Calculated properties

We ran r²SCAN on HfPd4Zn3 in Pmma and found that its color coordinate L* is 74, its color coordinate a* is 8, its b* value is 2 and its CIELAB chroma C* is 8. We ran r²SCAN on MgIn2GaSn2 in Ibam and found that its color coordinate L* is 90, its color coordinate a* is 0.00, its b* value is 0.00 and its CIELAB chroma C* is 0.00. When Zr3As2 in Pnma is calculated with r²SCAN, the color coordinate L* is 73, the color coordinate a* is 3, the b* value is 4 and the CIELAB chroma C* is 5. When CrMn2O6 in P-31m is calculated with r2SCAN+U, the color coordinate L* is 56, the color coordinate a* is 1, the b* value is -7 and the CIELAB chroma C* is 7. We ran r²SCAN on Zn2Co2La7 in Cmmm and found that its color coordinate L* is 81, its color coordinate a* is 1, its b* value is 2 and its CIELAB chroma C* is 2. We ran r²SCAN on Au6HfY in Pmm2 and found that its color coordinate L* is 78, its color coordinate a* is -2, its b* value is 8 and its CIELAB chroma C* is 9. We ran r²SCAN on AlInZn in P2_1/m and found that its color coordinate L* is 92, its color coordinate a* is -1, its b* value is -1 and its CIELAB chroma C* is 1. When AuPdTi2 in P4/mmm is calculated with r²SCAN, the color coordinate L* is 76, the color coordinate a* is 3, the b* value is 2 and the CIELAB chroma C* is 3. When Al2Au2AgCu2 in C2/m is calculated with r²SCAN, the color coordinate L* is 84, the color coordinate a* is 3, the b* value is 5 and the CIELAB chroma C* is 5. When Zr2Se in Pnnm is calculated with r²SCAN, the color coordinate L* is 77, the color coordinate a* is 0.00, the b* value is 3 and the CIELAB chroma C* is 3. When SrFe2Rh3 in P6/mmm is calculated with r²SCAN, the color coordinate L* is 84, the color coordinate a* is -2, the b* value is 1 and the CIELAB chroma C* is 2. When RhBa4O in Cmcm is calculated with r²SCAN, the color coordinate L* is 70, the color coordinate a* is -3, the b* value is -1 and the CIELAB chroma C* is 3. We ran r2SCAN+rVV10 on niobium(IV) telluride (NbTe2) in Fmm2 and found that its color coordinate L* is 68, its color coordinate a* is -4, its b* value is 3 and its CIELAB chroma C* is 5. When AuPd4 in Immm is calculated with r²SCAN, the color coordinate L* is 85, the color coordinate a* is 1, the b* value is 4 and the CIELAB chroma C* is 4. We ran r²SCAN on Pd12La4Si in Im-3m and found that its color coordinate L* is 73, its color coordinate a* is -2, its b* value is -3 and its CIELAB chroma C* is 3. When Cu4RbP2 in R-3m is calculated with r²SCAN, the color coordinate L* is 68, the color coordinate a* is -2, the b* value is -3 and the CIELAB chroma C* is 4.